DFT results

We ran DFT (LDA) on rhombohedral SnBiSbS₄ in R3m, #160 and found that its calculated VBM–CBM gap is 0.38 eV.